Tl6SnBr8 in Fm-3m, (210) surface by r²SCAN+rVV10 -> γ_surf 0.20 J m⁻²
GaV5C2 in Immm, (010) face by r2SCAN -> γ_surf 2.78 J m⁻²
Cd3Mg12CaTe16 in I-43m, (310) face by r2SCAN -> γ_surf 0.56 J m⁻²
Pt2PbO4 in P-1, (1-10) face by r2SCAN -> γ_surf 1.20 J m⁻²